(111)-oriented intermetallic Mn3Pd surface (Immm, orthorhombic)
functional: DFT (r2SCAN)
surface energy per unit area: 1.53 J m-2

silver indium chromium selenide (AgInCr4Se8) (F-43m, cubic)
functional: DFT (r2SCAN)
ρ: 5.63 g/cm³
energy relative to the most stable decomposition products: -30 meV/atom
E_coh: 3.60 eV atom⁻¹

Cu5O4F (Cmmm, orthorhombic)
functional: DFT (r2SCAN)
ΔE_f: -0.81 eV atom⁻¹

LiBa4YIr2O12 (R-3m, rhombohedral)
functional: DFT (r2SCAN)
mean atomic volume: 14.1 Å³ per atom

Sr2Ti2AsF5 (Fmm2)
functional: r2SCAN+U
net spin moment: 0.00 μB per atom

NaAg2Cu2Fe5Se10 (I-4, tetragonal)
functional: r2SCAN+U
largest atom-resolved magnetic moment: 3.69 μ_B
J_s: 0.00 T
min(E_non-FM) − E_FM: -230 meV per magnetic atom

Y4C2SBrCl (P6_3mc, hexagonal)
functional: diffusion Monte Carlo on cohesion (with LDA's fixed nodes, against r2SCAN)
DMC correction to E_coh: 0.21 eV atom⁻¹

strontium gallium oxide (Sr3GaO2) (C2/m, monoclinic)
functional: DFT (r2SCAN)
ρ: 4.44 g/cm³
energy relative to the most stable decomposition products: 50 meV/atom
E_coh: 4.42 eV atom⁻¹
DOS(E_F): 0.21 per eV per atom

titanium tin oxide (TiSn3O5) (P2_1/m, monoclinic)
functional: r2SCAN+rVV10
ρ: 5.76 g/cm³
energy relative to the most stable decomposition products: 52 meV/atom
E_coh: 5.34 eV atom⁻¹
DOS(E_F): 0.01 per eV per atom

Co2B2O3Se3 (P-3c1, trigonal)
functional: r2SCAN+rVV10
largest atom-resolved magnetic moment: 1.89 μ_B
J_s: 0.00 T
modulus of the electron spin polarization P(E_F): 0.00 %
min(E_non-FM) − E_FM: -74 meV per magnetic atom

cesium zirconium molybdenum oxide (Cs2ZrMoO6) (Fm-3m, cubic)
functional: DFT (r2SCAN)
bulk modulus: 164 GPa

orthorhombic niobium oxyphosphate (Pnma, orthorhombic)
functional: DFT (r2SCAN)
ρ: 3.31 g/cm³
energy relative to the most stable decomposition products: -37 meV/atom
E_coh: 6.12 eV atom⁻¹

CaBi2SiO6 (Cc, monoclinic)
functional: DFT (r2SCAN)
net spin moment: 0.00 μB per atom

chromium zinc phosphide (CrZn3P4) (P2_1/c, monoclinic)
functional: r2SCAN+rVV10
ΔE_f: -0.28 eV atom⁻¹

Cu2Ga2O5 (Cmc21)
functional: DFT (r2SCAN)
largest atom-resolved magnetic moment: 0.67 μ_B
J_s: 0.00 T
min(E_non-FM) − E_FM: -4 meV per magnetic atom

(010)-oriented intermetallic FeNi2 surface (Cmcm, orthorhombic)
functional: DFT (r2SCAN)
surface energy per unit area: 2.22 J m-2

Li3O (Pmmn)
functional: DFT (r2SCAN)
net spin moment: 0.00 μB per atom

Cs3Li2Al3TiF18 (R3m)
functional: hybrid DFT (HSE06)
calculated band gap: 7.09 eV

intermetallic Mg2Zr (I4/mmm, tetragonal)
functional: DFT (r2SCAN)
largest atom-resolved magnetic moment: 0.49 μ_B
J_s: 0.00 T
modulus of the electron spin polarization P(E_F): 0.00 %
min(E_non-FM) − E_FM: -8.2 meV per magnetic atom

gadolinium zinc oxide (Gd2Zn2O5) (I-42d, tetragonal)
functional: DFT (r2SCAN)
ΔE_f: -2.65 eV atom⁻¹

CuVMoI6 (Fdd2)
functional: r2SCAN+U+rVV10
bulk modulus: 15 GPa

YCo2Cu (R-3m)
functional: DFT (r2SCAN)
largest atom-resolved magnetic moment: 1.58 μ_B
J_s: 0.45 T
modulus of the electron spin polarization P(E_F): 22 %
min(E_non-FM) − E_FM: 7 meV per magnetic atom

aluminum titanium selenide (AlTiSe3) (Cmc2_1, orthorhombic)
functional: r2SCAN+rVV10
ρ: 4.44 g/cm³
energy relative to the most stable decomposition products: 44 meV/atom
E_coh: 4.49 eV atom⁻¹
DOS(E_F): 0.24 per eV per atom

Co2NiB2 (Cmmm)
functional: DFT (r2SCAN)
ΔE_f: -0.13 eV atom⁻¹